{"formula": "adsorbate-free W(110)", "case": "B atom (in B2H5; bonded to 3 H and B, and to 3 W of the surface) of the adsorbed product of the step B2H6 → H* + B2H5* (B2H6 dissociates at its B-H bond), coverage 0.88 per nm²", "xc": "RPBE ΔSCF on r2SCAN+rVV10 geometries", "remark": "not checked against measurements; the product may have lower forms", "work-function-corrected B 1s BE shift (adsorbate-free surface Φ added) relative to B bonded to 4 H and B in gas-phase B₂H₆ [eV]": -2.42}
{"formula": "h-BN", "sg": "P63/mmc", "case": "B on N's site next to Mg on B's site, at the measured lattice, charge +3, atom: B with 3 N at 1.47 to 1.55 Å, part of the defect", "xc": "HSE06 ΔSCF on r2SCAN geometries", "remark": "such values missed their lab check, which had only other elements", "ΔBE(B 1s) vs. defect-free bulk [eV]": 4.71}
{"formula": "wurtzite beryllium monoxide", "sg": "P6₃mc, hexagonal", "case": "B_Be, charge -1, atom: B with 3 O at 1.53 to 1.56 Å and 2 Be at 1.84 to 1.85 Å, part of the defect", "xc": "HSE06 ΔSCF on r2SCAN geometries", "remark": "such values missed their lab check, which had only other elements", "B 1s binding energy minus that of boron substituting for beryllium in charge state +1 [eV]": -4.74}